{"formula": "O-substituted 2H-MoTe2 (P63/mmc, 2.08% of Te replaced, N_O = 5.4×10²⁰ cm⁻³)", "case": "bulk layered crystal, periodic array of neutral dopants, at the undoped r2SCAN+rVV10 lattice, site symmetry 3m", "xc": "r2SCAN+rVV10", "remark": "not checked against measurements", "average distance from O to its nearest neighbors [Å]": 2.066, "O offset from the regular lattice position [Å]": 0.89, "mean nearest-neighbour distance at the substitution site in the pristine host [Å]": 2.722}